Simulation summary

monoclinic GeSi₅ (space group #12), uniaxial strain ε = +2% along [010]; GGA-PBEsol; longest distance from Si to its first shell of neighbours 2.410 Å; mean transverse strain -0.441 %